At the LDA level, SnPb3STeSe2 (Pmm2) (remark: doubtful: it includes the strain energy of another functional's geometry) shows an energy of mixing from SnPb3STe3 and SnPb3SSe3 in the Pmm2 structure of 12.52 meV/atom.